Formula & Symmetry & System & Functional & Remark & Result \\
\hline
cubic CoSi & P2$_{1}$3, no. 198 & self-supporting film (orientation (111), thickness 1.77 nm), asymmetric slab of 28 atomic layers, Co-terminated top surface cut 0.71 Å above the next Si layer, T = 300 K, transport along [10-1], projected onto atomic spheres & r²SCAN & magnetic here, unlike the bulk, perhaps spuriously; functionals differ widely on its moments & fraction of the ballistic conductance carried by layer 25 from the top (Co) 3.3 %; fraction of the ballistic conductance carried by layer 26 from the top (Si) 1.7 %; fraction of the ballistic conductance carried by layer 27 from the top (Co) 18.1 %; fraction of the ballistic conductance carried by layer 28 from the top (Si) 2.1 % \\
tetragonal TaP & I4$_{1}$md, no. 109 & self-supporting film (orientation (001), thickness 1.14 nm), thickness 8 atomic layers, dissimilar faces, Ta-terminated upper face covered with ordered O adatoms (areal density 9 nm⁻²), T = 300 K, current flow along the less resistive in-plane <100> axis, decomposed by projection onto atom-centered spheres & r²SCAN & - & proportion of the total ballistic conductance G$_{bal}$ in the oxygen adlayer 4.1 %; fraction of the ballistic conductance carried by layer 1 from the top (Ta) 30.1 %; fraction of the ballistic conductance carried by layer 2 from the top (P) 2.1 %; fraction of the ballistic conductance carried by layer 3 from the top (Ta) 18.8 %; fraction of the ballistic conductance carried by layer 4 from the top (P) 1.9 %; fraction of the ballistic conductance carried by layer 5 from the top (Ta) 12.8 % \\
tetragonal MoSi$_{2}$ & I4/mmm, no. 139 & self-supporting film (orientation (001), thickness 1.17 nm), atomic layers: 9, termination: Si on Mo (both surfaces), as-cut outer layer spacing: 1.29 Å, adsorbate: N (ordered, top surface, 9.7 atoms/nm²), temperature: 300 K, current direction: [010], projection: atomic spheres & r²SCAN & - & fraction of the ballistic conductance carried by layer 6 from the top (Si) 1.2 %; fraction of the ballistic conductance carried by layer 7 from the top (Si) 0.7 %; fraction of the ballistic conductance carried by layer 8 from the top (Mo) 26.7 %; fraction of the ballistic conductance carried by layer 9 from the top (Si) 8.8 % \\
hexagonal Co & P6$_{3}$/mmc, no. 194 & self-supporting film (orientation (0001), thickness 1.19 nm), 6 layers of atoms, upper face decorated with ordered chlorine adatoms (9.6 nm⁻²), J ∥ [11-20], T = 300 K, decomposed by projected weight in spheres around the atoms & GGA-PBEsol & the adsorbed atoms are so close that they probably repel and overlap & fraction of the ballistic conductance carried by layer 6 from the top 18.7 % \\